Ca3Mg2Al (Cmmm, No. 65), neutral V_Al, 36-atom simulation cell; LDA; average DOS within approximately ±0.4 eV of the Fermi level 0.750 states/eV per atom
CrIr (P4/mmm, No. 123), (101) surface, 10.7 Å thick film; r2SCAN; average DOS within approximately ±0.2 eV of the Fermi level 1.038 states/eV per atom; spin polarization around the Fermi energy 36.01 %; largest on-site spin moment 3.388 μB
ZrTi2Ir (Ama2); vdW-DF3-opt2; average DOS within approximately ±0.4 eV of the Fermi level 1.349 states/eV per atom
Ti2MoFe (P4/mmm, No. 123); EAM (force field); Hill shear modulus 65.93 GPa; Young's modulus E in the Hill approximation 172.4 GPa; C11 211.1 GPa; C12 120.9 GPa; C13 123.7 GPa; C33 189.4 GPa
In2Ga2AlAs5 (I-4m2, No. 119); r2SCAN+SOC (remark: doubtful: it includes the strain energy of another functional's geometry); formation energy per atom -0.45 eV atom⁻¹
Rb4IrO4 (I4/m, No. 87), (100) surface, 4.1 Å thick film; LDA (remark: not the ground state; doubtful: it includes the strain energy of another functional's geometry); surface formation energy 0.62 J m⁻²
TiAl5 (C2/m, No. 12), (100) surface, 11.7 Å thick film; HSE06; calculated band gap 0.00 eV
YHSe2 (P21/m, No. 11), 2D slab, 1L; HSE06+D3; separation of the outermost nuclei along the surface normal 6.702 Å; a-axis length 4.152 Å; b lattice parameter 5.605 Å
ferroelectric LN (R3c, No. 161), Rh_Li, substitution level 1/14; HSE12s; calculated largest energy gap near the Fermi level 2.660 eV; calculated electronic gap between occupied and empty levels 2.660 eV; total spin moment per cell 2 μB; largest on-site spin moment 1.659 μB; vs lab value: undoped LiNbO3 (R3c): band gap 4.0 eV (approximate)
IrPd2Te6 (P-31m, No. 162), (10-10) surface, 12.3 Å thick film; HSE06; average DOS within approximately ±0.2 eV of the Fermi level 0.388 states/eV per atom
Rb2CuCl2Br2 (Cmce, No. 64), (001) surface, 10.7 Å thick film; PBEsol; magnetic moment 0.14 μ_B/atom
Ba2MgCd (P4/mmm, No. 123); HSE06; average DOS within approximately ±0.4 eV of the Fermi level 0.809 states/eV per atom; Hill shear modulus 13.31 GPa; Young's modulus E in the Hill approximation 31.72 GPa; frequency of the highest optical mode at Γ in the computed cell 154.8 1/cm; energy relative to the composition-weighted average of BaMg and BaCd in their Pmma forms 5.686 meV per atom; νH 0.192
GaAlNP (Pmc21, No. 26), S_N, substitution level 1/8; HSE06 (remark: doubtful: it includes the strain energy of another functional's geometry); energy of substitution 0.49 eV
BaSrCo3O5 (Imm2, No. 44); PET-OMat-S (machine-learned potential); bulk modulus K 105 GPa
nickel monoboride (NiB) (C2/c, No. 15), Cl_B, substitution level 1/16; r2SCAN; a-axis length 4.240 Å; b lattice parameter 4.228 Å; c 7.729 Å; avg. dopant–NN distance (2 neighbors) 2.165 Å; volume change per atom 5.655 %
In5AlN4As2 (P3m1), neutral N vacancy (site 1 of 4), 36-atom cell; WC; average DOS within approximately ±0.4 eV of the Fermi level 0.216 states/eV per atom